DFT results

When HfSe (hafnium selenide) in No. 187 is calculated with SevenNet-l3i5 (machine-learned potential), the mean atomic volume is 19.6 Å³/atom.
We ran PBE+D3(BJ) on ordered In₀.₅Al₀.₅S₀.₃₇₅Se₀.₆₂₅ in No. 6 and found that its mean atomic volume is 25.8 Å³/atom.
When CsSrCl₃ (cesium strontium chloride) in No. 1 is calculated with DFT-PBE, the mean atomic volume is 37.3 Å³/atom.
When TiSi (titanium silicide) in No. 65 is calculated with DFT-PBEsol, the mean atomic volume is 14.1 Å³/atom.
We ran SevenNet-0+D3(BJ) (machine-learned potential) on Mg₂ZnO₃ (magnesium zinc oxide) in No. 71 and found that its mean atomic volume is 9.5 Å³/atom.
When TiCrH (titanium chromium hydride) in No. 38 is calculated with DFT-PBE, the mean atomic volume is 10.1 Å³/atom.
When B₃PN₂ in No. 36 is calculated with GFN1-xTB (tight binding), the mean atomic volume is 7.7 Å³/atom.
When zinc blende GeC in No. 216 is calculated with DFT-PBEsol, the mean atomic volume is 11.9 Å³/atom.